Simulation summary

With PBE, we obtain for zircon-type ScPO₄ (remark: doubtful) an orientationally averaged effective hole mass (harmonic average) of 2.465 mₑ.

With LAK, we obtain for InAl₂P₂As in P3m1 (+3.38% shear deformation between [11̄00] and [112̄0]) an orientationally averaged effective hole mass (harmonic average) of 0.299 mₑ, an energy difference ΔE with respect to the unstrained lattice of 4.033 meV atom⁻¹ and a shear stress σs of 1.629 GPa.